{"compound": "Sr2ZnO3", "space_group": "Pnma", "system": "(100) surface, ending in O over Sr, from the bulk band edges", "method": "HSE06", "conduction band minimum below the vacuum level [eV]": 1.34}
{"compound": "Al2.5Ru1.5C3", "space_group": "R-3m", "system": "disordered solid solution", "method": "r²SCAN", "enthalpy of mixing [meV per atom]": 212.0, "regular-solution coefficient of the mixing energy [eV per shared site]": 1.583, "total spin moment per atom [μ_B/atom]": 0.00, "mass density [g cm⁻³]": 5.16, "relative volume of mixing ΔV_mix/V_Vegard [%]": 2.0}
{"compound": "cubic magnesium scandium sulfide", "space_group": "Fd-3m", "system": "point defect Sc_Mg", "method": "HSE06", "donor level (+/0) above Ev [eV]": 2.59, "donor ionization energy (+/0) [eV]": 0.04}
{"compound": "orthorhombic scandium(III) telluride(010) surface", "space_group": "Immm", "system": "Sc2Te3 termination above Sc2Te3", "method": "r²SCAN+rVV10", "γ_surf [J m⁻²]": 0.44}